Simulation summary

Q: What does r2SCAN meta-GGA give for Pt_Zr substitutional defect in amorphous Zr41Si11N48 (mean over sites) (remark: a learned potential made the glass)?
A: The Bader effective charge of Pt, positive for electron loss is -0.53 e, the Bader volume of Pt is 22.6 Å3, the magnetic moment per Pt atom is 0 Bohr magnetons and the first-neighbour distance of the Pt atom is 2.15 Å.

Task: estimate the r2SCAN meta-GGA result for an additional atom of platinum in NiSi [Pnma] (having taken the site of one Ni, which it pushed off).
Answer: QTAIM atomic charge q(Pt) -1.33 e, μ(Pt) 0 Bohr magnetons, defect relaxation volume 19.5 Å3, shortest Pt-Si interatomic distance 2.35 Å and shortest Pt-Ni interatomic distance 2.54 Å

Task: estimate the r2SCAN meta-GGA result for Pt diffusing interstitially in Nb4N3 [I4/mmm].
Answer: Q_Bader(Pt), lowest-energy state -1.32 e, magnetic moment of the platinum atom in the minimum-energy configuration 0 Bohr magnetons, defect relaxation volume in the ground state 17.5 Å3, d_min(Pt-Nb) in the lowest-energy configuration 2.40 Å and d_min(Pt-N) in the lowest-energy configuration 3.09 Å

Task: estimate the r2SCAN meta-GGA result for Pt at the Ti position in Ti2AlN [P6_3/mmc].
Answer: QTAIM atomic charge q(Pt) -2.37 e, μ(Pt) 0 Bohr magnetons, defect relaxation volume 3.6 Å3, shortest Pt-Al interatomic distance 2.42 Å, shortest Pt-N interatomic distance 2.69 Å and shortest Pt-Ti interatomic distance 3.04 Å